Calculated properties

Ba2VO(PO4)2 (C2/c) by r²SCAN+U → √⟨u_a²⟩ of P at 298 K 0.076 angstrom, root-mean-square displacement of phosphorus atoms along b at 298 K 0.091 angstrom, root-mean-square displacement of phosphorus along the c axis at 298 K 0.071 angstrom, √⟨u_a²⟩ of O at 298 K 0.109 angstrom, root-mean-square displacement of oxygen atoms along b at 298 K 0.121 angstrom, root-mean-square displacement of oxygen along the c axis at 298 K 0.107 angstrom
orthorhombic barium lutetium indium selenide (Ba$_2$LuInSe$_5$) (Cmc2$_1$, orthorhombic) by r²SCAN+rVV10 → √⟨u_a²⟩ of In at 298 K 0.103 angstrom, root-mean-square displacement of indium atoms along b at 298 K 0.125 angstrom, root-mean-square displacement of indium along the c axis at 298 K 0.114 angstrom, √⟨u_a²⟩ of Se at 298 K 0.100 angstrom, root-mean-square displacement of selenium atoms along b at 298 K 0.107 angstrom, root-mean-square displacement of selenium along the c axis at 298 K 0.107 angstrom
triclinic Zn$_2$(SO$_3$)(SO$_4$) (P$\bar{1}$, triclinic) by r²SCAN → √⟨u_a²⟩ of Zn at 298 K 0.110 angstrom, root-mean-square displacement of zinc atoms along b at 298 K 0.096 angstrom, root-mean-square displacement of zinc along the c axis at 298 K 0.094 angstrom, √⟨u_a²⟩ of S at 298 K 0.094 angstrom, root-mean-square displacement of sulfur atoms along b at 298 K 0.093 angstrom, root-mean-square displacement of sulfur along the c axis at 298 K 0.084 angstrom
tetragonal Sr$_2$MnSbO$_6$ (I4/m, tetragonal) by r²SCAN+U → root-mean-square displacement of strontium along the c axis at 298 K 0.084 angstrom, Sr RMS displacement ⊥ c at 298 K 0.079 angstrom, root-mean-square displacement of manganese along the c axis at 298 K 0.074 angstrom, Mn RMS displacement ⊥ c at 298 K 0.053 angstrom, root-mean-square displacement of antimony along the c axis at 298 K 0.053 angstrom, Sb RMS displacement ⊥ c at 298 K 0.052 angstrom
orthorhombic La$_3$Ir intermetallic (Pnma, orthorhombic) by r²SCAN → √⟨u_a²⟩ of La at 298 K 0.118 angstrom, root-mean-square displacement of lanthanum atoms along b at 298 K 0.132 angstrom, root-mean-square displacement of lanthanum along the c axis at 298 K 0.130 angstrom, √⟨u_a²⟩ of Ir at 298 K 0.100 angstrom, root-mean-square displacement of iridium atoms along b at 298 K 0.180 angstrom, root-mean-square displacement of iridium along the c axis at 298 K 0.145 angstrom
rhombohedral yttrium tungsten oxide (Y$_6$WO$_{12}$) (R$\bar{3}$, rhombohedral) by r²SCAN → root-mean-square displacement of yttrium along the c axis at 298 K 0.065 angstrom, Y RMS displacement ⊥ c at 298 K 0.068 angstrom, root-mean-square displacement of tungsten along the c axis at 298 K 0.056 angstrom, W RMS displacement ⊥ c at 298 K 0.055 angstrom, root-mean-square displacement of oxygen along the c axis at 298 K 0.077 angstrom, O RMS displacement ⊥ c at 298 K 0.080 angstrom
monoclinic Co(H$_2$PO$_4$)$_2$·2H$_2$O (P2$_1$/c, monoclinic) by r²SCAN+U+rVV10 → √⟨u_a²⟩ of P at 298 K 0.095 angstrom, root-mean-square displacement of phosphorus atoms along b at 298 K 0.089 angstrom, root-mean-square displacement of phosphorus along the c axis at 298 K 0.082 angstrom, √⟨u_a²⟩ of O at 298 K 0.121 angstrom, root-mean-square displacement of oxygen atoms along b at 298 K 0.121 angstrom, root-mean-square displacement of oxygen along the c axis at 298 K 0.112 angstrom
Ba2YFeO5 (P21/c) by r²SCAN+U → √⟨u_a²⟩ of Ba at 298 K 0.089 angstrom, root-mean-square displacement of barium atoms along b at 298 K 0.106 angstrom, root-mean-square displacement of barium along the c axis at 298 K 0.099 angstrom, √⟨u_a²⟩ of Y at 298 K 0.083 angstrom, root-mean-square displacement of yttrium atoms along b at 298 K 0.066 angstrom, root-mean-square displacement of yttrium along the c axis at 298 K 0.075 angstrom
apatite-type Sr$_5$V$_3$O$_{12}$Br by r²SCAN → root-mean-square displacement of strontium along the c axis at 298 K 0.084 angstrom, Sr RMS displacement ⊥ c at 298 K 0.108 angstrom, root-mean-square displacement of vanadium along the c axis at 298 K 0.082 angstrom, V RMS displacement ⊥ c at 298 K 0.086 angstrom, root-mean-square displacement of oxygen along the c axis at 298 K 0.112 angstrom, O RMS displacement ⊥ c at 298 K 0.129 angstrom
rhombohedral magnesium sulfide (MgS) (R3m, rhombohedral) by r²SCAN → root-mean-square displacement of magnesium along the c axis at 298 K 0.114 angstrom, Mg RMS displacement ⊥ c at 298 K 0.111 angstrom, root-mean-square displacement of sulfur along the c axis at 298 K 0.107 angstrom, S RMS displacement ⊥ c at 298 K 0.105 angstrom
tetragonal copper magnesium aluminum selenide (CuMg$_2$AlSe$_4$) (I$\bar{4}$2m, tetragonal) by r²SCAN → root-mean-square displacement of selenium along the c axis at 298 K 0.104 angstrom, Se RMS displacement ⊥ c at 298 K 0.105 angstrom
monoclinic Ni$_3$Sn$_4$ intermetallic (C2/m, monoclinic) by r²SCAN → √⟨u_a²⟩ of Ni at 298 K 0.086 angstrom, root-mean-square displacement of nickel atoms along b at 298 K 0.081 angstrom, root-mean-square displacement of nickel along the c axis at 298 K 0.081 angstrom, √⟨u_a²⟩ of Sn at 298 K 0.079 angstrom, root-mean-square displacement of tin atoms along b at 298 K 0.082 angstrom, root-mean-square displacement of tin along the c axis at 298 K 0.078 angstrom
Ag4MnSb2S6 (P21/c) by r²SCAN → √⟨u_a²⟩ of Ag at 298 K 0.182 angstrom, root-mean-square displacement of silver atoms along b at 298 K 0.153 angstrom, root-mean-square displacement of silver along the c axis at 298 K 0.200 angstrom, √⟨u_a²⟩ of Mn at 298 K 0.122 angstrom, root-mean-square displacement of manganese atoms along b at 298 K 0.123 angstrom, root-mean-square displacement of manganese along the c axis at 298 K 0.125 angstrom
SrZnAs2O7 (P21/c) by r²SCAN → √⟨u_a²⟩ of Sr at 298 K 0.083 angstrom, root-mean-square displacement of strontium atoms along b at 298 K 0.095 angstrom, root-mean-square displacement of strontium along the c axis at 298 K 0.098 angstrom, √⟨u_a²⟩ of Zn at 298 K 0.086 angstrom, root-mean-square displacement of zinc atoms along b at 298 K 0.086 angstrom, root-mean-square displacement of zinc along the c axis at 298 K 0.093 angstrom
NaCdVO4 (Cmcm) by r²SCAN → √⟨u_a²⟩ of Na at 298 K 0.219 angstrom, root-mean-square displacement of sodium atoms along b at 298 K 0.120 angstrom, root-mean-square displacement of sodium along the c axis at 298 K 0.111 angstrom, √⟨u_a²⟩ of Cd at 298 K 0.105 angstrom, root-mean-square displacement of cadmium atoms along b at 298 K 0.089 angstrom, root-mean-square displacement of cadmium along the c axis at 298 K 0.083 angstrom
Ba2Co(SeO3)2Cl2 (Pnnm) by r²SCAN+U → √⟨u_a²⟩ of O at 298 K 0.116 angstrom, root-mean-square displacement of oxygen atoms along b at 298 K 0.123 angstrom, root-mean-square displacement of oxygen along the c axis at 298 K 0.111 angstrom